DFT results

Formula  Symmetry  Method  Result
IrO3F  P21/c  r2SCAN+rVV10  maximum magnetic moment on an individual atom 0.50 μ_B; saturation magnetisation μ_0M_s 0.00 T; Fermi-level spin polarization magnitude 0.00 %; energy of the lowest non-ferromagnetic order relative to the ferromagnetic state -21 meV per magnetic atom
Nb2MoO6  P21/c  DFT-r2SCAN  ΔH_f -2.6 eV per atom
CoAl2  P-62m  DFT-r2SCAN  bulk elastic modulus 156 GPa
Ti3As4  C2/m  r2SCAN+rVV10  average volume per atom 17 Å3/atom
(001)-oriented Sc4TiN4 surface  I4/m  DFT-r2SCAN  work function 2.8 eV
PdSiS3  C2/m  rev-vdW-DF2  average volume per atom 21 Å3/atom
Ca2Bi2(PO4)3Cl  P1  r2SCAN+rVV10  density 4.79 g cm⁻³
Mn3CoP3  Pnma  r2SCAN+rVV10  average volume per atom 13 Å3/atom